First-principles data

Task: estimate the r2SCAN+rVV10//rev-vdW-DF2 result for Ir(acac)3 adsorbed on Ir(111) precovered with 3.1 C2H5 per nm² (1.61 nm² cell, acac: acetylacetonate) (remark: the same calculation in rev-vdW-DF2 missed its lab check on clean surfaces).
Answer: adsorption energy E_ads (negative = bound) -2.06 eV and change in adsorption energy relative to the clean surface (positive = weaker binding) 1.00 eV

Q: What does binary-encounter-Bethe (BEB) theory on G0W0 levels//ωB97X-D3(BJ) give for gaseous AcOnBu (name: butyl acetate) (remark: not checked against measurements)?
A: The electron-impact ionisation rate coefficient for Maxwellian electrons at kT = 2 eV is 2.3e-16 m³/s, the electron-impact ionisation rate coefficient for Maxwellian electrons at kT = 3 eV is 2.4e-15 m³/s, the electron-impact ionisation rate coefficient for Maxwellian electrons at kT = 5 eV is 1.9e-14 m³/s and the electron-impact ionisation rate coefficient for Maxwellian electrons at kT = 10 eV is 1.2e-13 m³/s.

Task: estimate the PBEsol on r2SCAN geometries result for the recoil ejection of HfF5 from the surface of rearranged form of amorphous HfO2 with F, then modified (O replaced by 2 F: 3.3 per nm²) (kick along the outward normal to the group HfF5 as a whole with ligands that it shared with its neighbours, which has 1 Hf-O, 1 Hf-F and 4 F-Hf bonds to the surface and whose Hf lies 2.21 Å below the highest atom, 1.19 nm² cell at 0 K) (remark: not checked against measurements; a learned potential made the glass).
Answer: rigid separation energy of neutral HfF5 from the surface (no atoms relaxed) 13.56 eV

Q: What does HSE06 on r2SCAN geometries give for Sn-substituted cubic BN (F-43m) ([Sn] = 1.3×10²¹ cm⁻³, 1.56% of B sites) (periodic array of neutral dopants, at the undoped r2SCAN lattice, no spin-orbit coupling) (remark: not checked against measurements)?
A: The rigid-band EF − E_CBM of the pure host at equal electron concentration is 0.494 eV and the rigid-band density of states at the Fermi level of the undoped host at the same electron concentration is 4.2e+21 per eV per cm³.

Task: estimate the HISS result for a N atom occupying an O lattice site complexed with a H interstitial in monoclinic gallia (on the O site with 3 Ga neighbours at a mean 1.87 Å, net spin 1 μB at charge +1 and 0 μB at charge 0, in a metastable form at charge 0) (remark: one charge is never the lowest (negative U); such values missed their lab check).
Answer: vertical PL energy, conduction band electron captured by the defect at q = +1 0.84 eV and E_opt (vertical), electron photoionization to the conduction band from charge 0 3.23 eV

Task: estimate the hybrid DFT (HSE06) result for an adatom of vanadium on free-standing monolayer 2H-WS2.
Answer: preferred charge state when the Fermi level lies at the middle of the band gap 1 e, maximum stable charge state 1 e and lowest stable charge state 0.00 e

Q: What does r2SCAN+rVV10 + transition-state theory with a kT/h prefactor give for an O vacancy in the near-interface region of amorphous SiO2 on a single MoS2 layer (8.0 Å into the amorphous SiO2 from interface 1, total charge +1, reaction: Si-H-Si → Si-Si + H on a nearby anion) (remark: one path at one site in one model; may include a change elsewhere in the stack; the products have a lower arrangement; not checked against measurements)?
A: The base-10 logarithm of the reverse rate constant (s⁻¹) including zero-point energy at 125 °C is -4.8 and the base-10 logarithm of the reverse rate constant (s⁻¹) including zero-point energy at 400 °C is 2.7.

Task: estimate the DFT (PBEsol) result for the band of the bend of OH bonded to Si (mixed with the Si-O stretch of OH bonded to Si; motion of the slab's own bonds; the 3rd highest in wavenumber of 3 such; one mode per cell) at the reacting site before the step Mg-O-H* + HfCl4 → Mg-O-HfCl3* + HCl (earlier: MgCp2 binds at O-H and loses Cp as CpH, then H2O replaces the grafted group's Cp with OH, releasing CpH) on SiO2(101) (α-cristobalite, 4.9 single silanols/nm²) (1.6 nm² cell) (remark: such values missed their lab check in r2SCAN+rVV10; other bonds also changed, which the equation doesn't show).
Answer: vibrational frequency in the harmonic approximation 944 cm^-1

Q: What does r2SCAN-D4/SMD//B3LYP-D4 with 12 explicit outer waters give for the loss of H⁺ from [Fe(C2H3O2)(H2O)5]⁺ to give [Fe(C2H3O2)(OH)(H2O)4] in water (ligand, in any protonation state: acetate) (remark: the same calculation in ωB97M-V/SMD missed its lab check; the method's mean absolute error on like measurements is 2.6 log units; a structure keeps a stray imaginary mode)?
A: The negative base-10 logarithm of the acid dissociation constant at 25 °C is 6.9.

Q: What does HISS give for regular Si-Si bond + 2 F, near the SiO2/Si0.75Ge0.25(001) interface (Si0.75Ge0.25 strained to Si) (1.5 Å into the Si0.75Ge0.25 from interface 1) (remark: one site in one model; includes a wider rearrangement of the stack; its depth differs with its charge; not checked against measurements)?
A: The total energy gain from adding 2 free F atoms, charge state 0 throughout is 9.11 eV, the binding energy w.r.t. 2 gas-phase F atoms (positive when bound), Fermi level at the valence band edge of Si0.75Ge0.25 is 9.11 eV, the binding energy relative to 2 free F atoms (positive if bound), Fermi level at mid-gap of Si0.75Ge0.25 is 9.11 eV and the binding energy relative to 2 free F atoms (positive if bound), Fermi level at the CBM of Si0.75Ge0.25 is 9.11 eV.

Q: What does rev-vdW-DF2 give for CH2CHCH adsorbate on delta-Ni2Si(100) indexed with b < a < c, Ni termination, precovered with SiCl at 8.6 nm⁻² (1.05 nm² cell) (remark: the surface itself rearranges; the layer rearranges into a higher form than its reference, and a lower one may exist; the layer has a lower arrangement that the search missed)?
A: The adsorbate net charge from Bader charge analysis is -0.82 e, the adsorption-induced work function change is -0.22 eV and the highest-frequency harmonic mode of the adsorbate is 3164 cm^-1.

Q: What does binary-encounter-Bethe (BEB) theory on Hartree-Fock orbitals with an ωB97M-V threshold give for gaseous SiCl3(NSi2H6) (name: trichloro(disilylamino)silane) (remark: this method missed its lab check)?
A: The peak electron-impact TICS is 20.5 Å².